* SnNiSc [F-43m, cubic]: r2SCAN meta-GGA formation energy -0.66 eV per atom
* BiPd4Pt4 [I4/mmm, tetragonal]: DFT (PBEsol) formation energy -0.11 eV per atom